Computed values

orthorhombic Tm<sub>3</sub>Fe<sub>2</sub>Ge<sub>3</sub> (space group Cmcm, no. 63) / DFT (r2SCAN) / main component V<sub>zz</sub> of the EFG tensor at Fe: 5.96 ×10²¹ V/m² / Fe quadrupolar asymmetry parameter η<sub>Q</sub>: 0.36
tetragonal LaY<sub>2</sub>MgC (space group P4/mmm, no. 123) / DFT (r2SCAN) / ⟨V<sub>Bader</sub>⟩(La): 28.5 Å3 / ⟨V<sub>Bader</sub>⟩(Y): 21.2 Å3 / ⟨V<sub>Bader</sub>⟩(Mg): 40.8 Å3 / ⟨V<sub>Bader</sub>⟩(C): 21.2 Å3
tetragonal La<sub>2</sub>Sc<sub>4</sub>Si<sub>3</sub>O<sub>2</sub> (space group I4/mmm, no. 139) / DFT (r2SCAN) / site-projected magnetic moment of La: 0.12 Bohr magnetons / site-projected magnetic moment of Sc: 0.04 Bohr magnetons
monoclinic Cs<sub>3</sub>Rb<sub>3</sub>Zn<sub>2</sub>O<sub>5</sub> (space group Cm, no. 8) / DFT (r2SCAN) / effective hole mass 16° away from the [101] direction: 7.9 m0 / effective hole mass parallel to b: 20 m0 / effective hole mass 17° away from the [10−1] direction: 37 m0
monoclinic BaSrB<sub>2</sub>O<sub>5</sub> (space group P2<sub>1</sub>/c, no. 14) / DFT (r2SCAN) / effective mass m<sub>n</sub>* for electrons 13° away from the a axis: 0.47 m0 / electron mass parallel to the b-axis: 0.53 m0 / electron effective mass at 13° from the normal to the ab plane: 0.55 m0
rhombohedral NaTlV<sub>2</sub>Cl<sub>8</sub> (space group R-3, no. 148) / r²SCAN+U+rVV10 shifted to the HSE06 gap / zero-frequency electronic refractive index: 1.81 / ε<sub>∞</sub>: 3.27 / refractive index at 589 nm: 1.85 / double refraction at long wavelengths: 0.005 / refractive-index anisotropy at 589 nm: 0.006 / Abbe number: 23
monoclinic Ac<sub>2</sub>MgTiS<sub>6</sub> (space group C2/m, no. 12) / hybrid DFT (HSE06) / theoretical smallest direct gap: 1.84 eV / theoretical E<sub>g</sub> (with SOC): 1.79 eV / theoretical minimum direct band gap with spin-orbit coupling: 1.82 eV
FeV3O8 (space group P-1) / hybrid DFT (HSE06) / largest sphere-integrated Fe moment magnitude: 3.97 Bohr magnetons / largest sphere-integrated V moment magnitude: 0.74 Bohr magnetons / largest sphere-integrated O moment magnitude: 0.16 Bohr magnetons